Computed values

Task: estimate the optB88-vdW//r2SCAN+rVV10 result for the reaction Ru(PhEt)(Et-chd) → Ru(PhEt)* + Et-chd (Ru(PhEt)(Et-chd) = (1-ethyl-1,4-cyclohexadiene)(ethylbenzene)ruthenium) at a full inhibitor layer of acetic acid (bound by AcOH + OH* → C2H3O2* + H2O; 3.4 per nm²), less one molecule per cell, on amorphous SiO2 film surface with an areal OH density of 4.1/nm² (1.45 nm² cell) (remark: not checked against measurements; from a constrained structure, not a true saddle; one patch of a glass that a learned potential made; the constraint may raise the top; the slab has a lower form; the true top may be higher).
Answer: TS energy relative to separated reactants 1.40 eV and ΔETS, inhibited minus uninhibited surface, each at its best site 1.42 eV

Task: estimate the rev-vdW-DF2//r2SCAN+rVV10 result for the reaction N-H* + HfCp(NMe2)3 → N-Hf(C5H5)(NMe2)2* + HNMe2 (HfCp(NMe2)3 = (cyclopentadienyl)tris(dimethylamido)hafnium) at a full inhibitor layer of CF3COOH (bound by CF3COOH + NH2* → C2O2F3* + NH3; 3.4 per nm²), less one molecule per cell, on amorphous Si3N4 with surface densities of 4.3 NH2 and 4.3 NH per nm² (1.16 nm² cell) (remark: not checked against measurements; an unconfirmed saddle; its edge-sharing tetrahedra may be unusually reactive; one patch of a glass that a learned potential made; the slab has a lower form).
Answer: TS energy relative to separated reactants 0.73 eV, activation barrier from the adsorbed state 1.62 eV and ΔETS, inhibited minus uninhibited surface, each at its best site 1.04 eV

Task: estimate the optB88-vdW//r2SCAN+rVV10 result for the reaction [C2H4S2]H* + Ru(EtCp)2 → [C2H4S2]Ru(EtCp)* + EtCpH (Ru(EtCp)2 = bis(ethylcyclopentadienyl)ruthenium) at a full inhibitor layer of 1,2-ethanedithiol (bound by ethanedithiol → C2H5S2* + ½ H2; 3.2 per nm²) on bare Ru(0001) (1.57 nm² cell) (remark: not checked against measurements).
Answer: TS energy relative to separated reactants 0.99 eV, activation barrier from the adsorbed state 1.88 eV and energy of the adsorbed products relative to the separated reactants 0.06 eV

Q: What does optB88-vdW//r2SCAN+rVV10 give for the reaction C2H5O* + H2O → EtOH + OH* at a full inhibitor layer of ethanol (bound by EtOH → C2H5O* + ½ H2; 6.7 per nm²) on clean (110) surface of tungsten (1.48 nm² cell) (remark: r2SCAN+rVV10 missed its lab check on layers' densities and losses)?
A: The TS energy relative to separated reactants is -0.36 eV and the net reaction energy with reactants and products at infinite separation is -0.39 eV.